First-principles data

ligand redistribution CrO₂Cl₂(g) + SiH₂I₂(g) → CrO₂ClI(g) + SiH₂ClI(g) by ωB97X-D3(BJ) -> activation entropy at 298 K and 1 bar (from separated reactants, singlet path) -178.8 J/(mol K), zero-point contribution to the activation enthalpy (from separated reactants, singlet path) 2.6 kJ/mol
the gas-phase protolysis InCl2I + HI → InClI2 + HCl by ωB97X-D3(BJ) -> activation entropy at 298 K and 1 bar (from separated reactants, singlet path) -143.8 J/(mol K), zero-point contribution to the activation enthalpy (from separated reactants, singlet path) -1.8 kJ/mol